Calculated properties

Within HSE06, N_O–Al_Hf in o-hafnium oxide [Pca21] (charge -1, spin 1/2, on the O site with 3 Hf at a mean 2.10 Å, about C1 symmetry, nucleus: O with 4 Hf at 2.12 to 2.27 Å, 2.91 Å from the atom with the most spin) (remark: the electron may be partly the host's own) is found to have a principal ¹⁷O hyperfine value (smallest in size) of -2.83 MHz, a principal ¹⁷O hyperfine value (middle in size) of -2.86 MHz, a principal ¹⁷O hyperfine value (largest in size) of -12.1 MHz and a core-polarization part of the isotropic ¹⁷O hyperfine coupling of 2.29 MHz.
Within HSE06, Ta_Zr–Sc_Zr in monoclinic zirconia (charge +1, spin 1/2, about C1 symmetry, nucleus: O with 3 Zr at 2.05 to 2.20 Å, 2.71 Å from the atom with the most spin) is found to have a principal ¹⁷O hyperfine value (smallest in size) of -0.92 MHz, a principal ¹⁷O hyperfine value (middle in size) of -1.35 MHz, a principal ¹⁷O hyperfine value (largest in size) of -29.1 MHz and a core-polarization part of the isotropic ¹⁷O hyperfine coupling of 7.84 MHz.
Within HSE06, Zn_Al–Y_Al in α-alumina (charge +2, spin 3/2, about C1 symmetry, nucleus: O with 3 Al at 1.91 to 2.13 Å, with the most spin) (remark: the ground state is unsure) is found to have a principal ¹⁷O hyperfine value (smallest in size) of 21.1 MHz, a principal ¹⁷O hyperfine value (middle in size) of 21.5 MHz, a principal ¹⁷O hyperfine value (largest in size) of -92.8 MHz and a core-polarization part of the isotropic ¹⁷O hyperfine coupling of 32.3 MHz.